According to rev-vdW-DF2, solid Ti(C4H12AsClN2)(NMe2)Cl3 (C4H12AsClN2 has SMILES CN(C)[As](Cl)N(C)C) (molecular crystal, space group P21/c, 4 formula units per primitive cell) has a lowest zone-center optical phonon frequency of 19 1/cm.
At the r²SCAN level, a Ga atom (bonded to 4 O at 1.80 to 1.89 Å) in a-InGaZnO (In:Ga:Zn = 1:3:2) (defect-free, quenched sample 8) (remark: such values missed their lab check; a learned potential made the glass) shows a ⁷¹Ga QCC (C_Q) of -16.2 MHz and a quadrupolar asymmetry of 0.25.
At the RPBE on r²SCAN geometries level, Rh impurity in niobium subnitride (P-31m) (rich limits set by the pure elements or spontaneous vacancies, ignoring other compounds) (remark: the same calculation in r2SCAN missed its lab check) shows an equilibrium E<sub>a</sub> for Nb-vacancy-assisted diffusion from the ground-state site, Nb-rich of 5.04 eV and a N-rich equilibrium activation enthalpy of diffusion via V_Nb, with its most stable site as the zero of energy of 3.82 eV.
At the rev-vdW-DF2 level, an ordered monolayer of the phosphonic acid C6H6F9O3P (R-PO(OH)2 → RPO3H* + ½ H2, R = 1H,1H,2H,2H-perfluorohexyl) on clean Ru(0001) (2.65 molecules per nm², 1 per cell) (remark: not checked against measurements) shows an average reaction energy per adsorbate (uncoated surface and gas as reference, negative = favourable) of -2.19 eV, an areal reaction energy ΔE/A (uncoated surface and gas as reference, ΔE < 0 favorable) of -5.8 eV/nm² and a work function of the bare surface of 5.35 eV.
At the r²SCAN ΔSCF on r²SCAN+rVV10 geometries level, a surface Cu atom (bonded to O, and to C of the adsorbate; 0.6 Å below the adsorbate-free surface's top heavy atom) beside reacted Hf(MeCp)2Me(OMe) (split into C13H17HfO (on O) and CH3 (on Cu)) on pristine Cu<sub>2</sub>O(111) (coverage 0.81 per nm²) (remark: its lab check passed, but had no case like this; another termination may be more stable; the surface is metastable, as it has a lower form; includes a rearrangement of the slab; other products may be lower; less sure for a transition metal in a compound) shows a Cu 2p3/2 BE shift from the substrate signal of 0.06 eV, a Cu 2p3/2 initial-state shift vs. the substrate line of -0.09 eV and a final-state term of ΔE<sub>B</sub>(Cu 2p3/2) relative to the substrate peak of 0.15 eV.
According to PBEsol on HSE06 geometries, a defect pair of Li replacing Ga and As replacing N in gallium mononitride (charge +1, spin 1/2, about C1 symmetry, nucleus: Ga with 3 N at 1.91 to 1.94 Å and 1 As at 2.46 Å, 2.46 Å from the atom with the most spin) (remark: a lower, rearranged state exists; the isotropic part lacks core polarization) has an A<sub>iso</sub>(⁶⁹Ga) of 50.0 MHz and an anisotropic part (A∥ − a<sub>iso</sub>)/2 of the ⁶⁹Ga hyperfine interaction of 14.5 MHz.
At the DLPNO-CCSD(T)/CBS//B3LYP-D4 plus ωB97M-V/SMD solvation level, Si-H bond cleavage in SiH(GeH<sub>3</sub>)(OH)-H (SiGe cluster model) by aqueous HF (3 further explicit waters, etchant at 1 mol/L, associative path) (remark: this method missed its lab check; the change with temperature is unreliable) shows a log10 of the Eyring rate constant per bond (s⁻¹) at 80 °C and 1 M etchant of 0.2.
At the HSE06-D3(BJ)//r²SCAN+rVV10 level, the etch step (*Si)2(*SiCl)SiCl + F(g) → (*Si)2SiClF + *SiCl• (F• breaking the Si-Si dimer bond) on Si(100)-(2×1):Cl with one Cl on each dimer atom (1.18 nm² cell) (remark: not checked against measurements) shows a reaction energy from the separated reactants to the product of -3.56 eV.
According to rev-vdW-DF2, an ordered monolayer of the carboxylic acid C11H5F17O2 (R-COOH → RCOO* + ½ H2, R = 1H,1H,2H,2H-perfluorodecyl) on clean Cu(110) (2.79 molecules per nm², 1 per cell) (remark: this kind of calculation missed its lab check) has an adlayer thickness from the outermost atom of the uncoated surface to that of the adsorbates, disregarding hydrogen of 11.8 Å.
At the ωB97M-V/C-PCM//B3LYP-D4 level, low-k OSG hydrolysis in water with H<sub>3</sub>PO<sub>4</sub> assisting (cluster Si(CH<sub>3</sub>)<sub>2</sub>(OH)-OH, Si-O bond broken) (3 further explicit waters, etchant at 1 mol/L, an alternative to the lowest path found, associative path) (remark: this method missed its lab check) shows a Gibbs energy of activation at 25 °C taken as the largest increase from the reactants or any preceding minimum of 97.6 kJ/mol.
At the r²SCAN on HSE06 geometries level, a defect pair of Y replacing Zr and N replacing O in monoclinic zirconium(IV) oxide (charge +3, spin 1/2, on the O site with 3 Zr at a mean 2.09 Å, about C1 symmetry, nucleus: Zr with 6 O at 2.07 to 2.20 Å and 1 N at 2.42 Å, 2.42 Å from the atom with the most spin) shows a ⁹¹Zr nuclear quadrupole coupling constant (NQCC) of -47.8 MHz and a Voronoi spin population of the atom of -0.004 electrons.
At the rev-vdW-DF2 level, the reaction CHCHC* → CHC* + CH* on Ir(100) (remark: this method missed its lab check) shows an activation energy from the adsorbed reactant of 1.01 eV.
At the r²SCAN+rVV10 level, Sr replacing Al in aluminium antimonide shows a shortest Sr–Sb bond length, q = +1 of 3.12 Å, an off-centre displacement of the Sr atom at charge +1 of 1.37 Å, a shortest Sr–Sb bond length, q = 0 of 3.03 Å, an off-centre displacement of the Sr atom at charge 0 of 1.19 Å, a shortest Sr–Sb bond length, q = -1 of 3.05 Å and an off-centre displacement of the Sr atom at charge -1 of 1.13 Å.
According to ωB97X-D3(BJ), the gas-phase protolysis Ru(MeCp)2 + HCl → Ru(MeCp)Cl + MeCpH (MeCpH: 1-methylcyclopentadiene) has a ΔS<sub>r</sub>(T = 298 K, P = 1 bar) of 74.5 J/(mol K) and a ΣZPE(products) − ΣZPE(reactants) of 5.7 kJ/mol.
According to ωB97M-V//ωB97X-D3(BJ), the gas-phase dissociative ionization e⁻ + V(SMe)4 → V(SMe)3 + SMe⁺ (rearranged) + 2 e⁻ (remark: not checked against measurements; far from the other functionals) has a thermodynamic threshold (T = 0 K) of 10.19 eV.
According to r²SCAN, Cu on Zn's site next to a vacancy of Zn in wurtzite ZnO (P63mc) (net spin 4 μB at charge +1 and 3 μB at charge 0) (remark: the spin is unsure; one charge would lose its carrier to a band; such values missed their lab check) has a structural relaxation energy of the q = +1 state from the atomic positions of the q = 0 state of 0.23 eV, a S (q = +1, from the q = 0 geometry) of 4.0, an effective phonon energy at charge +1, +1/0 configuration coordinate of 21 meV, a structural relaxation energy of the q = 0 state from the atomic positions of the q = +1 state of 0.23 eV, a S (q = 0, from the q = +1 geometry) of 4.1 and an effective phonon energy at charge 0, +1/0 configuration coordinate of 23 meV.
At the HSE06 on r²SCAN+rVV10 geometries level, polar orthorhombic (Pca21) HfO<sub>2</sub> with Er on 6.25% of the cation sites and compensating vacancies on 1.56% of the O sites ((001) film at -2% biaxial strain, one quasi-random Hf30Er2O63 cell, uniform polarization reversal with oxygen crossing the cation planes, through Pbcm) (remark: 4f levels left out) shows a computed electronic band gap (at the transition state) of 4.56 eV.
According to RPBE//rev-vdW-DF2, bond scission in SiCl<sub>3</sub>F* yielding SiCl<sub>2</sub>F* + Cl* on Si-terminated HfSi(210) (axes chosen so that b < c < a) (remark: the saddle is mainly another motion than the bond's breaking; the reactant is unbound in this method, so this means little) has an activation energy from the adsorbed reactant of 0.38 eV.
According to r²SCAN on HSE06 geometries, a defect pair of B replacing Si and B replacing Si in hafnium(IV) silicate (I4<sub>1</sub>/amd) (charge -1, spin 1/2, about C1 symmetry, nucleus: O with 1 B at 1.63 Å and 2 Hf at 2.31 to 2.32 Å, with the most spin) (remark: this charge is never the stable one; in a test radical the isotropic part was over 25% off the all-electron value) has a ¹⁷O Fermi contact term of -91.9 MHz and an electron–nuclear dipolar coupling constant T for ¹⁷O (A∥ = A<sub>iso</sub> + 2T) of -110 MHz.
At the r²SCAN-D4//ωB97X-D3(BJ) level, the gas-phase ion-pair formation e⁻ + PdMe2(PMe3) → PdMe(PMe3)⁺ + CH3⁻ + e⁻ (remark: not checked against measurements) shows a thermodynamic threshold (T = 0 K) of 7.81 eV.
At the DD-r²SCAN level, a defect pair of a vacancy on the Ga sublattice and Te replacing As in gallium monoarsenide (net spin 2 μB at charge 0 and 1 μB at charge -1) (remark: such values missed their lab check) shows an E<sub>em</sub> for electron capture at q = 0 (vertical, if radiative) of 0.85 eV and an E<sub>abs</sub> for hole photoemission to the valence band from q = 0 (vertical) of 0.50 eV.
According to r²SCAN+rVV10//rev-vdW-DF2, the reaction 5 Ni(CH2CHCH2)Cp(g) + 8 AlI3(g) + 5/2 H2(g) → Ni5Al3(s) + 5 AlCp(g) + 5 C2H2(g) + 12 I2(g) + 5 CH4(g) (remark: this method missed its lab check, putting depositions too far uphill) has a ΔE<sub>rxn</sub> (electronic) of 28.18 eV, a ΔG<sub>rxn</sub> (200 °C, each gas at 1 bar) of 20.63 eV, a ΔG<sub>rxn</sub> (300 °C, each gas at 1 bar) of 19.13 eV and a ΔG<sub>rxn</sub> (400 °C, each gas at 1 bar) of 17.66 eV.
According to HSE06 on r²SCAN geometries, a Ga atom (bonded to 4 O; 2.86 Å from the defect) at an O vacancy holding one H (charge -1; as H on metal; the missing O was bonded to 2 Ga and 1 Zn; nearest metals Ga at 1.6 Å, Zn at 2.0 Å, Ga at 2.9 Å, Zn at 3.0 Å and Zn at 3.3 Å) in amorphous ternary oxide containing gallium and zinc in a mole ratio of 1 to 5 (remark: such values missed their lab check; a learned potential made the glass; metals trap two of the electrons, and in HSE06 such forms are almost never as stable as charge +1; the sign means little, as η is near 1) has a ⁷¹Ga QCC (C_Q) of -24.5 MHz.
According to ωB97M-V//ωB97X-D3(BJ), an intermediate of the gas-phase ligand exchange Pt(CH2CHCH2)2 + SiH3N(CH3)2 → Pt(CH2CHCH2)(N(CH3)2) + SiH3CH2CHCH2 (singlet, with both the old and the new bonds) (remark: not checked against measurements) has an enthalpy change from the free reactants at 298 K of 44.2 kJ/mol.
According to HSE, cation-codoped polar orthorhombic HfO<sub>2</sub> containing Sc (6.25% of cation sites) and Mo (3.12% of cation sites) (stress-free, one quasi-random Hf29Sc2MoO64 cell) (remark: not checked against measurements) has a computed electronic band gap (counting any defect levels) of 3.37 eV.
At the PBE0-D3(BJ) on r²SCAN+rVV10 geometries level, the reaction Si-N + CH3OH → Si-OCH3 + H-N of one molecule with one Si-N bond in non-crystalline Si<sub>2</sub>N<sub>2</sub>O (at one 1.72 Å bond picked for a low transition state, with the attacked Si bonded to 1 O and 3 N, and the leaving N to 3 Si at angles of 87° and 122° to the bond) (remark: a learned potential made the glass) shows a computed band gap E<sub>g</sub> at Γ of the pristine host (no molecule present) of 4.96 eV and a computed zone-centre energy gap of the cell before the neighbouring molecule reacts of 5.04 eV.
According to r²SCAN ΔSCF on HSE06 geometries, a Ga atom (bonded to 1 H at 1.66 Å and 3 N at 1.92 to 1.94 Å; bonded to the added H; 0.9 Å into the GaN from the interface at the Ga face (0001) of GaN) at an O vacancy with added 2 H (charge +2; 0.9 Å into the amorphous Al2O3 from the interface at the Ga face (0001) of GaN) in a stack of GaN(0001) with an overlayer of Al<sub>2</sub>O<sub>3</sub> (remark: atoms' shifts narrowly missed their lab check; one small model of the interface; the glass has partly ordered) has a XPS binding-energy shift of Ga 2p from the same atom's defect-free value of 0.77 eV.
At the r²SCAN+rVV10 level, one HCl molecule in amorphous SiO2 of ordinary density, built by bond switching (remark: not checked against measurements; the glass is a bond-switching model; in some cells the gas only turns or shifts at the saddle, or the top is approximate, as no saddle converged) shows a median E<sub>a</sub> for permeation (highest transition state on the easiest route through the glass vs. the free gas, n = 5 cells) of 1.00 eV, a median ZPE-corrected permeation barrier over 5 cells, from the free gas to the highest point of the easiest path through the amorphous network of 1.07 eV, an energy barrier for diffusion along the easiest path through the glass (highest point minus lowest-energy site, median of 5 supercells) of 1.40 eV and a ZPE-corrected diffusion barrier (highest point on the lowest-barrier path through the glass, relative to the most stable site, median of 5 cells) of 1.41 eV.
At the r²SCAN level, a Ga atom (neighbours O at 1.87, 1.92, 1.96 and 2.08 Å; H at 1.61 Å; nearest metal Zn at 2.86 Å; 1.61 Å from the defect) at an O vacancy with one H 2.5 Å away (charge -1; as H on metal; the missing O was bonded to 2 Ga and 2 Zn; the metals nearest to the vacant site are Zn at 1.6 Å, Ga at 2.1 Å, Ga at 2.2 Å, Zn at 2.4 Å and Ga at 3.6 Å) in amorphous ternary oxide containing gallium and zinc in a mole ratio of 2 to 1 (remark: not checked against measurements; a learned potential made the glass; metals trap two of the electrons; without the cell's charged background, about 0.2 eV higher per unit of positive charge; with the core hole its sign may differ) shows a Ga 1s BE shift (initial state only) vs. mean Ga BE of the defect-free film of -0.40 eV and an initial-state chemical shift of the Ga 1s XPS binding energy from the same atom's defect-free value of 0.01 eV.
According to r²SCAN on r²SCAN+rVV10 geometries, a Cl atom (in AlCl2; bonded to Al, and to Hf of the surface; accepting an H bond from O) of reacted AlCl3 (split into AlCl2 (on Hf and O) and Cl (on Hf)) on hydroxylated monoclinic HfO<sub>2</sub> (001) facet with 7.6 μ-OH groups per nm² (coverage 0.95 per nm²) (remark: other products may be lower) has a ground-state partial charge on Cl from Bader analysis of -0.77 e, a q<sub>Bader</sub>(Cl) with the core hole (hole charge included) of -0.01 e and an adsorbate Bader electron gain in the core-hole state (overstates charge transfer) of 0.19.
At the GGA-PBEsol level, a single Au atom adsorbed on Ta(110) at a biaxial strain of −3% (remark: the same calculation in r2SCAN+rVV10 missed its lab check on metal adatoms) shows an E<sub>ads</sub> (vs. isolated atom, negative = bound) of -4.597 eV.
According to GGA-PBEsol, the band of the rock of CH3 bonded to Mo and Si (mixed with the rock of CH3 bonded to Si; the highest in wavenumber of 3 such; one mode per cell) at the reacting site after the step SiHMe3 → SiMe3* + H* on clean Mo(110) (1.1 nm² cell) (remark: such values missed their lab check in r2SCAN+rVV10; the product may have lower forms) has a harmonic frequency of 826 1/cm.